DFT results

4H-SiC in P63mc, Sc on Si's site next to interstitial C, on the quasi-cubic site of Si, net spin 1 μB at charge 0 and 0 μB at charge -1, in a metastable form at charge -1 | HISS (remark: such values missed their lab check) | vertical emission energy if radiative (electron capture at charge 0): 0.69 eV | vertical photoionization energy (electron release from charge -1): 1.96 eV | vertical emission energy if radiative (hole capture at charge -1): 1.72 eV | vertical photoionization energy (hole release from charge 0): 2.99 eV
monoclinic HfO<sub>2</sub>, H at an interstitial site paired with the O self-interstitial, spin magnetic moments of 1 and 0 μB in charge states -2 and -3, respectively, metastable in charge state -2 | DD-r²SCAN (remark: one charge is never the lowest (negative U); the pair isn't bound at some charges; such values missed their lab check) | vertical emission energy if radiative (electron capture at charge -2): 1.16 eV | vertical photoionization energy (electron release from charge -3): 4.90 eV
beta-Ga<sub>2</sub>O<sub>3</sub>, substitutional N on the O site paired with a Ga monovacancy, Ga site with 4 O neighbours at a mean 1.84 Å and O site with 3 Ga neighbours at a mean 1.87 Å, magnetic moment 0 μ_B at q = -2 and 1 μ_B at q = -3 | DD-r²SCAN (remark: one charge is never the lowest (negative U); a lower electronic state was found; the pair isn't bound at some charges; the host also self-traps holes; such values missed their lab check) | vertical emission energy if radiative (hole capture at charge -3): 1.14 eV